Simulation summary

r²SCAN predicts that the (110) surface of CoPt3Cu2 (Pmm2, #25) (8.7 Å thick) has an electron work function of 5.27 eV.
SOGGA gives the (10-10) surface of Zr6CN2 (P-31m, #162) (9.8 Å thick) an electron work function of 3.05 eV.
optB86b-vdW predicts that the (101) surface of Mg3Ge2 (P43212, #96) (9.9 Å thick) has an electron work function of 4.01 eV.
PBEsol predicts that the (110) surface of TiCo3Al2 (P4/mmm, #123) (8.2 Å thick) has an electron work function of 4.72 eV.
HISS gives the (010) surface of Pd4Cu3In2 (C2/m, #12) (6.0 Å thick) an electron work function of 4.63 eV.
HISS predicts that the (110) surface of Ba5AgZn4 (P4/mmm, #123) (5.7 Å thick) has an electron work function of 2.40 eV.
PBEsol gives the (010) surface of BaPtZn3 (Cmc21, #36) (6.0 Å thick) an electron work function of 2.86 eV.
v2-sregTM gives the (110) surface of Co2ZnGe (P4/mmm, #123) (6.0 Å thick) an electron work function of 4.81 eV.
LDA gives the (010) surface of Zr6C5O (C2/m, #12) (4.9 Å thick) an electron work function of 3.88 eV.
v2-sregTM predicts that a two-dimensional (2D) nanosheet of NaOsOCl4 (C2/m, #12) (1-layer-thick film) has an electron work function of 7.03 eV.
PBEsol predicts that the (11-20) surface of Ca2LaZn2Ga2 (R-3m, #166) (8.8 Å thick) has an electron work function of 3.46 eV.
PBEsol gives the (10-10) surface of MgLaPd2 (R-3m, #166) (7.8 Å thick) an electron work function of 3.21 eV.